Simulation summary

NbW (space group Cmmm) by r²SCAN => phonon-limited resistivity at 300 K 11.3 μΩ cm
PbZrS2 (space group P63/mmc) by GGA-PBEsol => phonon-limited resistivity at 300 K 40.7 μΩ cm
LiCa2Pt2 (space group Immm) by GGA-PBEsol => phonon-limited resistivity at 300 K 7.6 μΩ cm
CsCu4SeS2 (space group P4/mmm) by GGA-PBEsol => phonon-limited resistivity at 300 K 67.3 μΩ cm
NiBeAs (space group F-43m) by r²SCAN => phonon-limited resistivity at 300 K 18.2 μΩ cm
CaAuSn (space group F-43m) by GGA-PBEsol => phonon-limited resistivity at 300 K 31.8 μΩ cm
Zr2Tc (space group I4/mmm) by GGA-PBEsol => phonon-limited resistivity at 300 K 34.0 μΩ cm
Zr6RuSb2 (space group P-62m) by r²SCAN => phonon-limited resistivity at 300 K 123.0 μΩ cm
KAuZn2 (space group R-3m) by GGA-PBEsol => phonon-limited resistivity at 300 K 15.4 μΩ cm
ZrIn3 (space group Pm-3m) by r²SCAN => phonon-limited resistivity at 300 K 21.1 μΩ cm
Sc2PtAuSb2 (space group P-4m2) by r²SCAN => phonon-limited resistivity at 300 K 122.7 μΩ cm
Zr6PdBi2 (space group P-62m) by r²SCAN => phonon-limited resistivity at 300 K 52.0 μΩ cm